DFT results

PdCrO2 (C2/m) | TPSS | net moment 0.0 μB per atom
CuSnO3 (copper stannate) (C2/m, #12) | LDA+U | net moment 0.2 μB per atom